Simulation summary

Bi1 Na2 Sb1 Se4 (121) in P21/m | DFT (r2SCAN) | surface energy σ 0.27 J/m²
Bi2 Fe1 Nb3 O12 in Pc | r2SCAN+U | magnetic moment per atom 0.00 μB per atom
O12 Sb6 W1 in R-3 | DFT (r2SCAN) | volume per atom 16.6 Å³ per atom
As1 In4 Te3 in Pm-3m | DFT (r2SCAN) | enthalpy of formation -0.30 eV per atom
Cs2 Pt3 Se4 in Fmmm | r2SCAN+rVV10 | enthalpy of formation -0.81 eV per atom
Br1 O2 Ta1 in Cmcm | a fit to the RPA's screening (on r2SCAN's bands) | inverse screening length μ 1.23 Å⁻¹
Ir2 Sb4 Sn1 Te1 in Pnnm | DFT (r2SCAN) | calculated band gap 0.43 eV
K8 S4 Sc1 in F-43m | r2SCAN+rVV10 (remark: the magnetic order is undecided) | magnetic moment per atom 0.07 μB per atom
NaSr2Zr2TaN6 in C2/m, temperature: 300, bands: hse06, carriers: electrons, doping: 19 | strained cells' levels (r2SCAN, without spin-orbit coupling) | electron deformation potential 3.8 eV
C3 Sc1 W2 in C2/m | DFT (r2SCAN) | magnetic moment per atom 0.00 μB per atom
Ge1 Os1 S1 in Pmn21, temperature: 300 | r2SCAN+rVV10 | r2SCAN BTE lattice thermal conductivity along c at room temperature 26.80 W/mK
TmHS in P-6m2 | DFT (r2SCAN) | volume per atom 14.3 Å³ per atom
Li4B3C5 in Cmm2 | DFT (r2SCAN) | mass per unit volume 2.27 g/cc | decomposition energy ΔEd (compound minus competing phases) 14 meV atom⁻¹ | cohesive energy per atom 5.58 eV per atom | density of states at the Fermi energy 0.08 per eV per atom
BiGeTe3 in R-3, temperature: 900, carriers: holes, doping: 19 | DFT (r2SCAN) | intrinsic hole–polar-phonon scattering rate at 900 K 160.1 per ps | valence-band deformation potential 3.0 eV | electronic relative permittivity εel provided to AMSET 14.9
As1 Ga1 Ge1 (001) in P41212 | DFT (r2SCAN) | surface energy σ 0.69 J/m²
Al1 Ga1 Se3 in Cm, wavelength: 470, thickness: 400, diameter: 20, bias: 0.8, gap: HSE06, bands: semilocal | HSE06, with r2SCAN's spin-orbit correction | calculated band gap energy Eg of the photodiode material 2.00 eV
N1 Zr1 in P63/mmc, wavelength: 633, thickness: 10 | DFT (PBEsol) | color coordinate b* 3 | C* value in CIELAB colour space 3 | solar absorptivity of a planar surface 52 % | light transmittance τv of a layer of thickness 10 nm under daylight illumination 52 % | bandwidth of hyperbolic dispersion 0.15 eV | variation of reflectance R with polarisation at 633 nm 11 points
B12 Sc5 Ta2 in Immm | DFT (r2SCAN) | shear modulus G 216 GPa | modulus of elasticity 489 GPa
Sr2BiO4 in Pbam | r2SCAN, from the optical spectrum | free-carrier plasma frequency ωp 1.74 eV
N4 Ni1 Sc6 in I4/mmm | DFT (r2SCAN) | resistivity ρ at 300 K 20.9 μΩ cm
B1 C1 Li2 in P-6m2 | DFT (r2SCAN) | magnetic moment per atom 0.00 μB per atom
B1 O3 W1 in R-3c, temperature: 300, mass of: W, mass: 52.0 | Boltzmann equation in r2SCAN+U, with W's mass set to 52 | mean phonon Γ/ω at room temperature (r2SCAN+U BTE, atomic mass of one species altered) 0.51 % | interband tunnelling share of the lattice thermal conductivity at room temperature (Boltzmann equation, r²SCAN+U, modified mass for one element) 1.05 % | proportion of heat-carrying phonon scattering caused by 4-phonon interactions at room temperature (Peierls-Boltzmann equation, r2SCAN with a Hubbard U correction, one element assigned a different mass) 4.9 % | Λ50 at room temperature (phonon BTE, r2SCAN+U, mass of one element changed) 70.9 nm
Sc3GaZr3O12 in R3 | DFT (r2SCAN) | magnetic moment per atom 0.00 μB per atom
S2 Si1 Zr2 in P4/nmm | DFT (r2SCAN) | mass per unit volume 5.11 g/cc | decomposition energy ΔEd (compound minus competing phases) 59 meV atom⁻¹ | cohesive energy per atom 5.89 eV per atom | density of states at the Fermi energy 0.45 per eV per atom